Calculated properties

| crystal | space group | functional | bulk modulus B [GPa] | measured |
|---|---|---|---|---|
| Li2TaSbO6 | R3 | DFT-PBE | 136 | - |
| caesium lithium molybdate | F-43m | DFT (r2SCAN) | 37 | - |
| ErMn2AlAs | I4mm | SevenNet-0 (machine-learned potential) | 87 | - |
| Sb | Pm-3m | RPBE+D3 | 61 | Sb (rhombohedral, R-3m): bulk modulus = 38.2 GPa |
| NaAgH2O2 | P21212 | DFT-PBEsol | 26 | - |
| MgVPI | P4/mmm | PET-OMat-S (machine-learned potential) | 59 | - |
| MgZnSSe | R3m | DFT (LDA) | 85 | - |
| TiTaAl4 | Amm2 | PET-MAD-S 1.6 (machine-learned potential) | 116 | - |